Q: What does DFT-PBEsol give for interstitial F at the Σ5 (310)[001] symmetric tilt grain boundary in θ-CuAl2 (one solute atom per 0.91 nm²) (remark: not checked against measurements)?
A: The ΔE_seg for the preferred segregation site, vs an interstitial site in bulk CuAl₂ (<0 = bound) is -0.03 eV.

Task: estimate the optB88-vdW//rev-vdW-DF2 result for the dissociation of SiHN(C(CH₃)(NCH₃))(CH₃)* into SiN(C(CH₃)(NCH₃))(CH₃)* and H* on Ru/Si-terminated RuSi(110) (CsCl structure) (remark: not checked against measurements).
Answer: ΔE_rxn (species adsorbed separately) 0.40 eV

Task: estimate the DFT-r2SCAN result for a Ga atom (bonded to 4 O; 2.94 Å from the defect) at interstitial H (charge -1; as H on metal; nearest metals Zn at 1.6 Å, In at 2.0 Å, Ga at 2.9 Å, Ga at 3.1 Å and In at 3.3 Å) in low-density a-InGaZnO₄ (ρ = 5.24 g/cm³) (remark: such values missed their lab check; a learned potential made the glass; usually not the lowest form at this charge).
Answer: quadrupole interaction constant C_Q of the ⁷¹Ga nucleus -25.1 MHz and asymmetry ηQ of the quadrupole coupling tensor 0.81

Q: What does DFT-r2SCAN give for a Ta_Si center in GeSi₃ (P4̄m2) (an ordered alloy, on the 2g site with 2 Si + 2 Ge neighbours at a mean 2.38 Å)?
A: The shortest Ta–Si bond length, q = +1 is 2.46 Å, the off-center displacement of Ta (charge state +1) is 0.86 Å, the shortest Ta–Si bond length, q = 0 is 2.51 Å, the off-center displacement of Ta (charge state 0) is 0.03 Å, the shortest Ta–Si bond length, q = -1 is 2.50 Å and the off-center displacement of Ta (charge state -1) is 0.02 Å.

Q: What does RPBE//rev-vdW-DF2 give for the reaction HfBr* → Hf* + Br* on Si-terminated HfSi(210) (axes b < c < a)?
A: The forward activation barrier from the adsorbed reactant is 1.07 eV.

Q: What does HSE06-D3//r²SCAN+rVV10 give for XeF₂ adsorbate on non-crystalline SiO₂ with an areal density of 4.1 Si-CH₃ groups per nm² (coverage 0.69 per nm², intact) (remark: not checked against measurements; one small patch, and a learned potential made the glass; at best metastable, as a reacted form is lower in r2SCAN+rVV10)?
A: The adsorption energy, negative when adsorption is favourable is -0.45 eV.

Q: What does DFT-r2SCAN give for an O vacancy with added 2 F near the interface of amorphous SiO₂ on amorphous InGaZnO₄ (model 2) (6.6 Å into the amorphous InGaZnO4 from interface 1) (remark: one site in one model; not checked against measurements)?
A: The total binding energy with respect to 2 isolated F atoms (positive = stable), with the charge state held at 0 is 10.39 eV and the E_bind(2 F) referenced to free atoms, positive for binding, at EF = EC of a-InGaZnO₄ is 10.39 eV.

Task: estimate the r²SCAN+rVV10 result for an adsorbed indium cluster of 6 atoms on graphene (unreacted with the surface) (remark: this method missed its lab check).
Answer: energy of the heaped or upright form less the flat-lying form -0.29 eV

Task: estimate the ωB97M-V//ωB97X-D3(BJ) result for the gas-phase dissociation WF5(NHtBu)⁻ → WF5 + NHtBu⁻ (remark: not checked against measurements).
Answer: E_diss at 0 K 5.17 eV

Q: What does r²SCAN+rVV10 give for Pca2₁ HfO₂ with Y on 3.12% and Nb on 3.12% of the cation sites (stress-free, one quasi-random Hf30YNbO64 cell) (remark: not checked against measurements)?
A: The mean optical dielectric constant is 4.77.

Q: What does DFT (LDA) give for a 3-layer stack of GaSe in AbbA BccB AbbA stacking (sites lettered from the bottom, anions in capitals) (remark: not checked against measurements)?
A: The average electrostatic potential at the atoms of layer 2 relative to those of layer 1 (layers numbered from the bottom) is -23.9 mV and the average electrostatic potential at the atoms of layer 3 relative to those of layer 2 (layers numbered from the bottom) is 23.9 mV.

Task: estimate the r²SCAN+rVV10 result for the reaction Si2Cl6 → Si2Cl6* (between the inhibitors) at a full inhibitor layer of (dimethylamino)trimethylsilane (bound by SiMe3(NMe2) → SiC5H14N* + ½ H2; 2.0 per nm²) on clean (110) facet of W (1.48 nm² cell) (remark: not checked against measurements; the inhibitors move aside, over an unknown barrier; the top may be a constrained point on the way into the layer).
Answer: energy of the transition state with respect to the separated reactants 0.74 eV and energy barrier with respect to the adsorbed state 1.22 eV

Task: estimate the PBEsol on r²SCAN geometries result for vacancy-assisted tungsten migration in molybdenum mononitride (Pnma) (on Mo's site, paired with a vacancy of Mo, axes b < c < a) (remark: not checked against measurements; the perfect host can distort, which makes this less sure).
Answer: solute–vacancy binding enthalpy at 0 K (positive when the pair is bound) 0.16 eV

Q: What does ωB97M(2)//PBE0-D3(BJ) give for the gas-phase reaction ZnH(iBu) → ZnH2 + Me2C=CH2 (remark: not checked against measurements)?
A: The reaction enthalpy at 298 K is 93.7 kJ/mol.

Q: What does r²SCAN on r²SCAN+rVV10 geometries give for the reaction Si-H + HBr → Si-Br + H2 of one molecule with one Si-H bond in hydrogenated amorphous silicon nitride (SiN:H) with 20% H (modelled as Si44N62H26) (at one 1.48 Å bond picked for a low product, with the attacked Si bonded to 1 H and 3 N, and the leaving H to 1 Si) (remark: not checked against measurements; the glass is a bond-switching model)?
A: The ΔE(free molecule + empty glass → pre-reaction complex) is -0.39 eV.

Q: What does r²SCAN ΔSCF on r²SCAN+rVV10 geometries give for a C atom (bonded to 2 H and 2 C; one of 2 alike) of intact adsorbed butanal on HfO₂ (amorphous, 6.7 surface OH per nm²) (coverage 0.84 per nm²) (remark: its lab check passed, but had no case like this; one small patch, and a learned potential made the glass; a bond of the surface opens)?
A: The EB(C 1s) (adsorbate-free surface E_vac = 0, calibrated to one experimental line) is 289.42 eV.

Task: estimate the transition-state theory with Eckart tunneling on PBE0-D3(BJ)//ωB97X-D3(BJ) result for the gas-phase abstraction ZrCl4 + SiCl3 → ZrCl3 + SiCl4 (remark: not checked against measurements).
Answer: log₁₀[k∞(100 °C)/(cm³ molec⁻¹ s⁻¹)] -17.2, log₁₀[k∞(200 °C)/(cm³ molec⁻¹ s⁻¹)] -16.7, log₁₀[k∞(300 °C)/(cm³ molec⁻¹ s⁻¹)] -16.3 and log₁₀[k∞(400 °C)/(cm³ molec⁻¹ s⁻¹)] -16.1

Task: estimate the PBEsol + Boltzmann transport with a constant mean free path result for monoclinic LaPt₂Ge₂ (P2₁/c) (r2SCAN structure, axes b < c < a) (remark: the same calculation in r2SCAN missed its lab check; so anisotropic that a polycrystal's value can lie far from the mean).
Answer: apparent carrier concentration from the magnitude of the mean Hall coefficient at 295 K 7.34 ×10²² cm⁻³ and Hall mobility per nanometre of carrier mean free path (T = 295 K) 0.412 cm2/V·s

Q: What does binary-encounter-Bethe (BEB) theory on Hartree-Fock orbitals with an ωB97M-V threshold give for gaseous InMe(NHtBu) (name: (tert-butylamido)(methyl)indium) (remark: not checked against measurements)?
A: The Maxwell-averaged electron ionisation rate coefficient ⟨σv⟩ at Te = 2 eV is 9.1e-16 m³/s, the Maxwell-averaged electron ionisation rate coefficient ⟨σv⟩ at Te = 3 eV is 5.3e-15 m³/s, the Maxwell-averaged electron ionisation rate coefficient ⟨σv⟩ at Te = 5 eV is 2.9e-14 m³/s and the Maxwell-averaged electron ionisation rate coefficient ⟨σv⟩ at Te = 10 eV is 1.4e-13 m³/s.

Q: What does BEEF-vdW on rescaled rev-vdW-DF2 geometries give for one tin atom incorporated on the rhodium sublattice of RhAl at 0.2 Å below the Al/Rh-terminated (110) face (Sn relaxes off the site) (remark: the same calculation in rev-vdW-DF2 missed its lab check on pure metals)?
A: The substitution energy referenced to solid α-Sn and solid Rh is 1.31 eV and the seg. energy (ref. like site at depth 4.3 Å, negative favors this site) is -3.18 eV.

Q: What does HSE06 on r²SCAN geometries give for an O atom (bonded to 2 In and 2 Zn; 3.03 Å from the defect) at an O vacancy (charge +2; the missing O was bonded to 2 In and 1 Zn; nearest metals In at 2.1 Å, Zn at 2.2 Å, In at 2.3 Å, Zn at 2.9 Å and In at 2.9 Å) in amorphous indium-zinc oxide (1:1 In:Zn) (remark: such values missed their lab check; a learned potential made the glass)?
A: The ¹⁷O quadrupole coupling constant (C_Q) is -3.25 MHz.

Task: estimate the r²SCAN-D4//ωB97X-D3(BJ) result for the appearance of O⁺ from gaseous SeOF₃ under electron impact (co-products: SeF₃ + 2 e⁻) (remark: not checked against measurements).
Answer: thermochemical threshold at 0 K 16.60 eV

Task: estimate the PBEsol on rescaled r²SCAN geometries (VASP) result for P substituting for As at an intrinsic stacking fault (ISF) on (111) in indium arsenide (F4̄3m) (charge 0) (remark: not checked against measurements).
Answer: ΔE_seg (site adjacent to the fault plane, nearest position, negative = segregation favored) -0.001 eV and segregation energy at the lowest-energy site near the fault (negative = bound) -0.001 eV

Task: estimate the LAK result for O interstitial in a stack of amorphous Ta₂O₅ between two TiN(001) electrodes (1.9 Å from the electrode's outer plane at interface 2, 8.6×10¹³ per cm²) (remark: one site in one model; the oxide holds a little charge at the Fermi level; only its sign was checked against measurements).
Answer: ΔΦB,n (> 0 when the effective work function increases) 0.07 eV